Computed values

Crystal & Space group & System & Method & Remark & Strain energy (at 27.5% tensile strain) [meV/atom] & Strain energy (at 30% tensile strain) [meV/atom] \\
\hline
cobalt aluminide & Pm$\bar{3}$m, No. 221 & under uniaxial tension along [110], all other stress components relaxed & DFT (r2SCAN) & run without spin, though a magnetic state lies lower at the highest stress; past the first instability in r2SCAN & 534.8 & 600.3 \\